Calculated properties

At the r2SCAN+rVV10 level, La8CN3 (space group C2/m, no. 12) shows an electron count per formula unit in the interstitial region of 0.22.